Computed values

## Cu3Ni2Mg in C2/m
hybrid DFT (HSE06) results
electronic DOS in a window of about ±0.4 eV centered on the Fermi energy: 0.418 states/eV per atom

## Ti6NO in R-3
HISS results
electronic DOS in a window of about ±0.4 eV centered on the Fermi energy: 0.327 states/eV per atom